First-principles data

| Compound | Symmetry | Case | Theory | Remark | Energy of formation [eV] |
|---|---|---|---|---|---|
| B2 TiRu | Pm-3m, no. 221 | neutral Ru vacancy, supercell of 32 atoms, under titanium-rich conditions | optB86b-vdW | doubtful: it includes the strain energy of another functional's geometry | 1.35 |
| lithium hexafluorobismuthate (LiBiF₆) | R-3, no. 148 | neutral Li self-interstitial, 32-atom cell, chemical potentials of the pure elements | PBE | - | -4.29 |
| YSc₂In₂N₅ (yttrium scandium indium nitride) | C2/m, no. 12 | neutral In-on-Sc antisite defect, 30-atom cell, chemical potentials of the pure elements | PBEsol | - | 4.42 |
| Sn₃Ge₅ (tin germanide) | P3m1, no. 156 | neutral Sn-on-Ge antisite defect (site 3 of 5), supercell of 32 atoms, under tin-rich conditions | PET-OMat-S+D3(BJ) (machine-learned potential) | - | 0.29 |
| Zr₂S₃Se | P3m1, no. 156 | neutral S vacancy (site 2 of 3), 24-atom cell, chemical potentials of the pure elements | PBE+D3(BJ) | - | 2.56 |
| rutile-type silica | - | neutral Si vacancy, supercell of 24 atoms, under silicon-rich conditions | WC | doubtful: it includes the strain energy of another functional's geometry | 14.11 |
| MgZn₃O₄ (magnesium zinc oxide) | P-43m, no. 215 | neutral Mg-on-Zn antisite defect, 32-atom cell, chemical potentials of the pure elements | PET-OMat-S+D3(BJ) (machine-learned potential) | - | -2.51 |
| hexagonal copper(II) sulfide | - | neutral S vacancy (5-fold site), supercell of 36 atoms, under copper-rich conditions | LDA | doubtful: it includes the strain energy of another functional's geometry | 3.26 |
| In2AlP2As | P3m1 | neutral P-on-In antisite (next to 3 As and 1 P), 24-atom cell, from the pure elements | PET-OMat-S (machine-learned potential) | - | 1.68 |
| NbMoAs₂ (niobium molybdenum arsenide) | P-3m1, no. 164 | neutral As-on-Nb antisite defect (site 2 of 2), 32-atom cell, chemical potentials of the pure elements | PBEsol | - | 3.59 |
| ZrTiSi₂ (zirconium titanium silicide) | P2₁/m, no. 11 | neutral Zr vacancy, 32-atom cell, chemical potentials of the pure elements | r2SCAN | doubtful: it includes the strain energy of another functional's geometry | 3.78 |
| MgSnN2 | R3m | neutral N vacancy (next to 1 Mg and 3 Sn), 28-atom cell, from the pure elements | PBE | doubtful: it includes the strain energy of another functional's geometry | 1.41 |